First-principles data

IrNi<sub>3</sub>Si<sub>4</sub>Zr<sub>2</sub> (No. 115), neutral vacancy on the iridium sublattice, supercell of 40 atoms by SOGGA -> mean density of states in a window of roughly ±0.4 eV centred on E<sub>F</sub> 0.404 states/eV per atom
YNi4Sb2 (P42/mnm), (100) surface, 7.4 Å film by HSE -> E<sub>vac</sub> − E<sub>F</sub> 4.75 eV
Pd7CuP2 (I4/mmm), (100) surface, 7.8 Å film by GGA-PBEsol -> E<sub>surf</sub> 1.45 J/m^2
Se<sub>2</sub>Te (No. 12), sheet, 4-layer slab by r²SCAN+rVV10 -> theoretical minimum direct band gap 1.151 eV
CsPdRbSe<sub>2</sub> (No. 12) by GGA-PBEsol -> direction-averaged optical dielectric constant 6.580, zero-frequency electronic refractive index (directional average) 2.565
MgLa2Y (I-4m2), neutral O interstitial, 36-atom cell by GGA-PBEsol -> mean density of states in a window of roughly ±0.4 eV centred on E<sub>F</sub> 1.383 states/eV per atom
Ce<sub>2</sub>Mg<sub>4</sub>NiPt (No. 6) by GGA-PBEsol -> volume 21.2 A^3/atom
CuGe<sub>4</sub>Zr<sub>2</sub> (No. 63), germanium-site aluminum (site 2 of 4), doped with 12.5% aluminum by DFT-LDA -> mean density of states in a window of roughly ±0.4 eV centred on E<sub>F</sub> 0.347 states/eV per atom
CdLi<sub>8</sub>N<sub>4</sub>Zn (No. 10) by PET-OMat-S (machine-learned potential) -> enthalpy of formation -0.37 eV per atom
Br<sub>6</sub>CdV<sub>2</sub> (No. 12) by r²SCAN+D3(BJ) -> volume 26.8 A^3/atom
Ni<sub>3</sub>Sc<sub>2</sub>Sn<sub>2</sub> (No. 8) by r²SCAN -> mean density of states in a window of roughly ±0.4 eV centred on E<sub>F</sub> 0.643 states/eV per atom
CoTa<sub>8</sub>(110) surface (No. 139), 13.5 Å slab by HISS -> E<sub>vac</sub> − E<sub>F</sub> 5.08 eV
Rh5CoAl4 (P4/mmm) by PBEsol+DMFT -> theoretical band gap 0.00 eV
HfZrV4 (F-43m), neutral V vacancy, 24-atom cell, from the pure elements by r²SCAN -> formation enthalpy 1.96 eV
GeNiTi half-Heusler by GGA-PBEsol -> incompressibility 161 GPa
HfPdZn<sub>4</sub> (No. 191), zinc-site lithium, substituted fraction x = 1/24 by r²SCAN -> a 4.284 angstrom, c-axis length 5.719 angstrom, mean dopant–neighbour distance over the 11 closest atoms 2.783 angstrom, change in average atomic volume -0.086 %
InNb<sub>5</sub> (No. 123) by DFT-LDA -> mean density of states in a window of roughly ±0.2 eV centred on E<sub>F</sub> 0.802 states/eV per atom
AlMo<sub>4</sub>Nb<sub>2</sub>Ti (No. 166) by SOGGA -> mean density of states in a window of roughly ±0.4 eV centred on E<sub>F</sub> 0.959 states/eV per atom
EuGe<sub>3</sub>Ni (No. 107), neutral vacancy on the nickel sublattice, 25-atom supercell, elemental reference states by r²SCAN -> formation enthalpy 1.72 eV
Se<sub>5</sub>Sn (No. 12) by HSE06+D3 -> theoretical minimum direct band gap 1.441 eV
Mo2C (Pbcn), (110) surface, 3.7 Å film by r²SCAN+SOC -> E<sub>vac</sub> − E<sub>F</sub> 3.51 eV [measured: Mo2C (phase not stated): work function = 4.74 eV]
NbS (No. 156), niobium-site lithium, substituted fraction x = 1/18 by HSE12s (remark: doubtful: the cell isn't fully relaxed) -> mean density of states in a window of roughly ±0.4 eV centred on E<sub>F</sub> 0.472 states/eV per atom
AlCa<sub>2</sub>Sr(110) surface (No. 99), 8.2 Å slab by rMS-RPBEl -> E<sub>vac</sub> − E<sub>F</sub> 2.74 eV
Mo<sub>2</sub>RhTi<sub>2</sub> (No. 139), molybdenum-site manganese, substituted fraction x = 1/10 by HSE12s -> mean density of states in a window of roughly ±0.4 eV centred on E<sub>F</sub> 0.376 states/eV per atom